transition state of the gas-phase reaction CoCp2 + SiH(NH2)3 → CoHCp + Si(NH2)3(cyclo[CHCHCHCHCH]), quartet path; second reactant: a molecular model of a hydride on nitride; surface modeled: silicon nitride; ωB97X-D3(BJ) (remark: another of the model's groups binds in the highest saddle, which may lie too low); breaking cobalt–carbon bond distance: 2.46 Å; Mayer bond order of the breaking Co–C bond: 0.43; breaking silicon–hydrogen bond distance: 1.64 Å; Mayer bond order of the breaking Si–H bond: 0.56; interatomic distance R(Co-H) of the incipient bond: 1.73 Å; Mayer bond order (MBO) of the Co–H bond being formed: 0.41
loss of chlorine to the surface, cyclo[CH(SiCl)CHCHCHCH]* → cyclo[CH(Si)CHCHCHCH]* + Cl*, on Ru/Si-terminated CsCl-type RuSi(110); harmonic transition-state theory on optB88-vdW//rev-vdW-DF2 (remark: the same calculation in rev-vdW-DF2 missed its lab check on barriers); log10(k1/s⁻¹), forward step, T = 200 °C: 2.5; log10(k1/s⁻¹), forward step, T = 300 °C: 4.2; log10(k1/s⁻¹), forward step, T = 400 °C: 5.5; log10 of the backward rate constant in site⁻¹ s⁻¹ at 300 °C and unit coverages: 11.7
β-Ga2O3, substitutional Ag impurity at the Ga site, on the 4i site with 6 O neighbours at a mean 2.00 Å; DD-RSH-CAM (remark: this charge state isn't settled); d_min(Ag–O), q = +2: 1.96 Å; displacement of Ag from the lattice site in charge state +2: 0.07 Å; d_min(Ag–O), q = +1: 1.96 Å; displacement of Ag from the lattice site in charge state +1: 0.04 Å; d_min(Ag–O), q = 0: 2.06 Å; displacement of Ag from the lattice site in charge state 0: 0.02 Å
Al in Fm-3m, substitutional Ag on the Al site at the (111) intrinsic stacking fault; RPBE on rescaled r2SCAN geometries (VASP) (remark: not checked against measurements); ΔE_seg (site adjacent to the fault plane, nearest position, negative = segregation favored): 0.012 eV; E_seg at the most stable site near the fault, negative for binding: -0.023 eV